DFT results

According to PBEsol, FrKI2 (R-3m) (+3% biaxial strain in the (0001) plane) has a lowest zone-center optical phonon frequency (negative if imaginary) of 45.43 cm⁻¹, an average high-frequency dielectric constant of 2.960, an isotropically averaged refractive index n(λ → ∞) of 1.720 and an optical anisotropy Δn (ne − no) of 0.005. At the PBEsol level, Ni₃Ru (#139) shows a lowest zone-center optical phonon frequency (negative if imaginary) of 203.2 cm⁻¹. At the PBEsol level, ordered In₀.₂₅Ga₀.₇₅P₀.₂₅Sb₀.₅As₀.₂₅ (#25) (-1% uniaxial strain parallel to [001]) (remark: doubtful: differences from other cells or methods may come from unequal k-meshes, smearings or other settings) shows a lowest zone-center optical phonon frequency (negative if imaginary) of 50.13 cm⁻¹. At the PET-OMat-S (machine-learned potential) level, V2Al (Cmcm) (at 9 GPa) shows a lowest zone-center optical phonon frequency (negative if imaginary) of 154.7 cm⁻¹. According to MACE-MPA-0 (machine-learned potential), TiNH (#216) has a lowest zone-center optical phonon frequency (negative if imaginary) of 372.4 cm⁻¹. According to Stillinger-Weber (force field), ordered Hg₀.₂₅Zn₀.₇₅Se₀.₂₅Te₀.₇₅ (#160) (2 GPa) has a lowest zone-center optical phonon frequency (negative if imaginary) of 35.62 cm⁻¹. According to PET-OMAD-S (machine-learned potential), In₃BP₂Sb₂ (#8) has a lowest zone-center optical phonon frequency (negative if imaginary) of 33.28 cm⁻¹. At the PBEsol level, Tl₃CuP₂Te₂ (#115) (lattice parameters set to CuIn₃P₂Te₂ values) shows a lowest zone-center optical phonon frequency (negative if imaginary) of 27.37 cm⁻¹. According to vdW-DF3-opt1, TlSe-type In₀.₅Ga₀.₅Te (remark: doubtful) has a lowest zone-center optical phonon frequency (negative if imaginary) of -30.46 cm⁻¹. According to MACE-MPA-0 (machine-learned potential), K3GaP2O8 (C2/m) has a lowest zone-center optical phonon frequency (negative if imaginary) of 64.11 cm⁻¹. At the r2SCAN+D3(BJ) level, TiS2 (P63mc) shows a lowest zone-center optical phonon frequency (negative if imaginary) of 29.40 cm⁻¹. At the LDA+U level, ZnO₂ (#205) shows a lowest zone-center optical phonon frequency (negative if imaginary) of 155.3 cm⁻¹. According to PET-OMat-S (machine-learned potential), CdPdAu6 (I4/mmm) (at 2 GPa) has a lowest zone-center optical phonon frequency (negative if imaginary) of 50.29 cm⁻¹. At the PET-OMat-S (machine-learned potential) level, AlTi₂SiGe (#44) (lattice parameters set to Hf₂AlSiGe values) shows a lowest zone-center optical phonon frequency (negative if imaginary) of 49.92 cm⁻¹. At the PET-OMAD-S (machine-learned potential) level, Mo₃V₂Nb (#12) shows a lowest zone-center optical phonon frequency (negative if imaginary) of 169.9 cm⁻¹. At the rigid-ion Morse (force field) level, MgSiO₃ post-perovskite (+3.38% shear, axes [010] and [100]) shows a lowest zone-center optical phonon frequency (negative if imaginary) of 140.4 cm⁻¹. At the r2SCAN level, SnLa₂PbO₆ (#146) shows a lowest zone-center optical phonon frequency (negative if imaginary) of 85.21 cm⁻¹, an average high-frequency dielectric constant of 4.738, an isotropically averaged refractive index n(λ → ∞) of 2.177 and an optical anisotropy Δn (ne − no) of -0.057. According to HSE06, C16 NiZr₂ (#140) (+0.75% uniaxial strain parallel to [110]) has a lowest zone-center optical phonon frequency (negative if imaginary) of 122.6 cm⁻¹. At the EAM (force field) level, AuPd₃ (#139) (4 GPa) shows a lowest zone-center optical phonon frequency (negative if imaginary) of 119.4 cm⁻¹. At the PBEsol level, Ba2HfZrO6 (Fm-3m) (-3% biaxial strain in the (001) plane, other dimensions held) shows a lowest zone-center optical phonon frequency (negative if imaginary) of -129.2 cm⁻¹. At the HSE06 level, Nb₂NiO₆ (#12) shows a lowest zone-center optical phonon frequency (negative if imaginary) of -111.7 cm⁻¹. According to MACE-MPA-0 (machine-learned potential), SnCdCu₂SeTe₃ (#8) (+3% uniaxial strain parallel to [010]) has a lowest zone-center optical phonon frequency (negative if imaginary) of 45.07 cm⁻¹. According to CHGNet 0.3.0+D3(BJ) (machine-learned potential), Be₂MgSeS₂ (#9) (-1.2% uniaxial strain parallel to [001]) has a lowest zone-center optical phonon frequency (negative if imaginary) of 67.83 cm⁻¹. At the r2SCAN level, GaInFeMn (#47) ((010) plane strained biaxially by -1%) shows a lowest zone-center optical phonon frequency (negative if imaginary) of 112.2 cm⁻¹.